First-principles data

formula, case, theory, remark, result
*CH3Cl → *CH3 + *Cl on Al3Ta(110) (Al-terminated), -, r2SCAN+rVV10//rev-vdW-DF2, not checked against measurements, reaction energy with each species adsorbed separately -1.82 eV
hydrogenated amorphous silicon (a-Si:H) containing 10% hydrogen (H12Si108 supercell), "reaction Si-Si + NH3 → Si-NH2 + H-Si of one molecule with one Si-Si bond, at one 2.49 Å bond picked for a low transition state, with the attacked Si bonded to 4 Si, and the leaving Si to 4 Si at angles of 82°, 111° and 132° to the bond", r2SCAN+rVV10, this method missed its lab check on reaction energies; a learned potential made the glass; some cells of the glass have a lower form, reaction energy relative to the gas-phase molecule and the pristine glass (negative = exothermic) -0.66 eV
decomposition of surface-bound SiHOC(CH3)(CHC(CH3)(O)) to adsorbed acetylacetonate and adsorbed SiH on iridium (111), acac: acetylacetonate, rev-vdW-DF2, not checked against measurements, reaction energy with each species adsorbed separately 0.27 eV
the reaction cyclo[CCCCHCHCH]* → CCHCHCHCC* on Rh(211), -, r2SCAN+rVV10//rev-vdW-DF2, not checked against measurements; the slab's lower magnetic state isn't used, reaction energy with each species adsorbed separately -0.79 eV
amorphous SiO2 surface with an OH density of 4.1 nm⁻², "reaction OH* + Hhfac → hfac* + H2O (Hhfac = hexafluoroacetylacetone (enol)), 1.45 nm² cell", HSE06-D3(BJ)//r2SCAN+rVV10, not checked against measurements; one patch of a glass that a learned potential made; the slab has a lower form, "final-state energy with products adsorbed, relative to reactants at infinite separation -0.30 eV; ΔE_rxn (separated reactants → separated products) 0.01 eV; energy of desorption of the volatile product 0.31 eV"
"H abstraction from adsorbed SiH2OC(CF3)(CHC(CF3)(O)), giving SiHOC(CF3)(CHC(CF3)(O))* + H*, on Ru(0001)", -, rev-vdW-DF2, not checked against measurements, reaction energy with each species adsorbed separately -0.08 eV
hydrogenated amorphous silicon carbonitride (SiCN:H) with 21% H (modelled as Si46N32C26H28), "reaction Si-N + H2O → Si-OH + H-N of one molecule with one Si-N bond, at one 1.84 Å bond picked for a low transition state, with the attacked Si bonded to 1 N and 3 C, and the leaving N to 3 Si at angles of 84° and 132° to the bond", r2SCAN+rVV10, this method missed its lab check on reaction energies; the glass is a bond-switching model; this glass's gap and easiest reactions may be those of defects, reaction energy relative to the gas-phase molecule and the pristine glass (negative = exothermic) -1.74 eV
the reaction CH2NC* → CH2* + CN* on Co/Si-terminated CoSi(100), -, rev-vdW-DF2, not checked against measurements, reaction energy with each species adsorbed separately 0.02 eV
amorphous Al2O3 with 7.2 OH per nm², "reaction OH* + AcOH → OAc* + H2O (AcOH = acetic acid), 1.11 nm² cell", rev-vdW-DF2//r2SCAN+rVV10, not checked against measurements; one patch of a glass that a learned potential made; other bonds change too; the slab has a lower form, ΔE_rxn (separated reactants → separated products) -0.54 eV; energy of desorption of the volatile product 0.35 eV
non-crystalline SiCN hydrogenated to 39 at.% H (cell formula Si36N22C28H54), "reaction Si-C + NH3 → Si-NH2 + H-C of one molecule with one Si-C bond, at one 1.89 Å bond picked for a low product, with the attacked Si bonded to 1 H, 1 N and 2 C, and the leaving C to 1 H and 3 Si at angles of 90°, 110° and 146° to the bond", r2SCAN on r2SCAN+rVV10 geometries, the same calculation in r2SCAN+rVV10 missed its lab check on reaction energies; the glass is a bond-switching model, reaction energy relative to the gas-phase molecule and the pristine glass (negative = exothermic) -1.38 eV
reaction Hf(HN(CH3)2)(NH2)* → Hf(NH2)* + HN(CH3)2* on Hf/N-terminated HfN(100), -, r2SCAN+rVV10//rev-vdW-DF2, this method puts whole depositions too far uphill; the program warned about an electronic state, reaction energy with each species adsorbed separately 0.02 eV
reaction Co(Me-amd)2* + O* → Co(CH3NC(CH3)NCH2)(Me-amd)* + OH* on Co(0001), "Me-amd: N,N'-dimethylacetamidinate", optB88-vdW//rev-vdW-DF2, this method puts whole depositions too far uphill, reaction energy with each species adsorbed separately 0.35 eV
amorphous SiOCN with 11% H (modelled as Si40O40N18C10H14), "reaction Si-O + HF → Si-F + H-O of one molecule with one Si-O bond, at one 1.64 Å bond picked for a low product, with the attacked Si bonded to 3 O and 1 C, and the leaving O to 2 Si at an angle of 144° to the bond", r2SCAN+rVV10, this method missed its lab check on reaction energies; the glass is a bond-switching model, reaction energy relative to the gas-phase molecule and the pristine glass (negative = exothermic) -1.44 eV
"Cu (111), bare", "reaction CF3COOH → O2CCF3* + H*, 0.88 nm² cell", optB88-vdW//r2SCAN+rVV10, not checked against measurements, "final-state energy with products adsorbed, relative to reactants at infinite separation -0.90 eV"
Ge(100)-(2×1):Br with one Br per dimer atom, "etch step (*Ge)GeBr3 → *GeBr + GeBr2(g) (GeBr2 leaving; once the site has reacted with 2 Br2), 1.28 nm² cell", HSE06-D3(BJ)//r2SCAN+rVV10, not checked against measurements; includes the strain of a crowded layer; may include the relief of strain in an etched pit; other bonds change too, "reaction energy (to the adsorbed products, before desorption) -0.48 eV"
H-terminated Si(001)-(2×1), "reaction H* + H* → H2(g) (recombinative desorption) at the two atoms of one dimer (Ge-H and Ge-H), 2.36 nm² cell", RPBE//r2SCAN+rVV10, not checked against measurements, E_rxn to fully separated products 1.03 eV; reaction energy with products still adsorbed 1.05 eV; energy required to desorb the gaseous product -0.02 eV
amorphous HfO2 surface with an OH density of 6.7 nm⁻², "reaction O-[C6H11]* + Ru(EtCp)2 → O-Ru(EtCp)* + [C6H11]EtCp (Ru(EtCp)2 = bis(ethylcyclopentadienyl)ruthenium) at a full inhibitor layer of 3-hexyne (bound by hexyne + H* → C6H11*; 2.5 per nm²), 1.19 nm² cell", rev-vdW-DF2//r2SCAN+rVV10, not checked against measurements; one patch of a glass that a learned potential made; the separated products may be too high, ΔE_rxn (separated reactants → separated products) 2.57 eV
the reaction Si3H8* → SiH3SiH2* + SiH3* on Si-terminated C54-TiSi2(111), -, r2SCAN+rVV10//rev-vdW-DF2, not checked against measurements, reaction energy with each species adsorbed separately -0.32 eV
*CH3CCCCH2 → *CH3CCCCH + *H over Mo(110), -, optB88-vdW//rev-vdW-DF2, not checked against measurements, reaction energy with each species adsorbed separately -0.63 eV
the reaction Mo((CH3)3CN)(N(CH3)2)* → Mo((CH3)3CN)* + N(CH3)2* on Si-terminated Mo3Si(110), -, optB88-vdW//rev-vdW-DF2, this method puts whole depositions too far uphill, reaction energy with each species adsorbed separately 0.40 eV
amorphous TiO2 surface with an OH density of 4.1 nm⁻², "reaction O-[C6H11]* + MoCl5 → O-MoCl4* + [C6H11]Cl at a full inhibitor layer of 3-hexyne (bound by hexyne + H* → C6H11*; 2.7 per nm²), less one molecule per cell,, 1.46 nm² cell", HSE06-D3(BJ)//r2SCAN+rVV10, not checked against measurements; one patch of a glass that a learned potential made; the separated products may be too high, ΔE_rxn (separated reactants → separated products) -0.77 eV
bare W(110), "reaction Ru(tmm)(CO)3 → Ru(tmm)(CO)2* + CO* (Ru(tmm)(CO)3 = tricarbonyl(trimethylenemethane)ruthenium) at a full inhibitor layer of (dimethylamino)trimethylsilane (bound by SiMe3(NMe2) → SiC5H14N* + ½ H2; 2.0 per nm²), 1.48 nm² cell", optB88-vdW//r2SCAN+rVV10, "not checked against measurements; the inhibitors move aside, over an unknown barrier", "final-state energy with products adsorbed, relative to reactants at infinite separation -2.90 eV"
reaction Al(hfac)(CH3)* → Al(CH3)* + hfac* on Al-terminated θ-CuAl2(001), hfac: hexafluoroacetylacetonate, r2SCAN+rVV10//rev-vdW-DF2, this method puts whole depositions too far uphill; the surface itself rearranges, reaction energy with each species adsorbed separately 0.51 eV
reaction Ni(iPr-amd)2* + H* → Ni(iPr-amd)* + HiPr-amd* on Ni/Si-terminated NiSi(111), "HiPr-amd: N,N'-diisopropylacetamidine, iPr-amd: N,N'-diisopropylacetamidinate", optB88-vdW//rev-vdW-DF2, this method puts whole depositions too far uphill, reaction energy with each species adsorbed separately -2.08 eV